Computed values

Ag1 Cl6 Cr1 Tl2 [C2/m], neutral Cl self-interstitial (Cl_i), 30-atom cell / DD-r2SCANH / computed widest DOS gap near the Fermi level E_F: 2.767 eV / computed E_LUMO − E_HOMO: 0.630 eV / total magnetization of the cell: 8 μB / maximum atom-resolved spin moment: 2.837 μB
Al4 As7 Ga3 [I-4m2], Hg-on-Ga substitution (Hg_Ga) (site 1 of 2), 1 in 6 / DFT-r2SCAN / unit-cell parameter a: 4.010 Å / unit cell dimension c: 40.34 Å / doped-site bond distance d_avg, averaged over the 4 nearest neighbours: 2.616 Å / volume change per atom: 1.475 %